Computed values

Compound; System; Theory; Remark; Result
corundum (alumina); missing oxygen atom adjacent to a hydrogen interstitial (v_O–Hᵢ), charge state -3; DFT-r2SCAN; leaves out electrons in basins with no nucleus; "Bader charge on a single Al atom at 1.3 Å from the defect centre 1.93 e; Bader charge on a single Al atom at 1.7 Å from the defect centre 2.43 e; Bader charge on a single Al atom at 2.1 Å from the defect centre 2.25 e; Bader charge on a single Al atom at 2.3 Å from the defect centre 2.39 e; q_Bader(O) averaged over 2 atoms 2.5 Å from the defect center -1.67 e; q_Bader(O) averaged over 2 atoms 2.6 Å from the defect center -1.69 e"
bare AlN(10-10) surface; "surface Al atom (bonded to 3 N, and to Cl of the adsorbate; 0.1 Å below the adsorbate-free surface's top heavy atom) beside reacted SiH2Cl2 (split into ClH2Si (on Al and N) and Cl (on Al)), surface coverage 1.08 nm⁻²"; r2SCAN on r2SCAN+rVV10 geometries; other products may be lower; "ground-state Bader charge of Al 2.39 e; Bader atomic charge q(Al) in the core-hole final state, hole charge counted 2.65 e"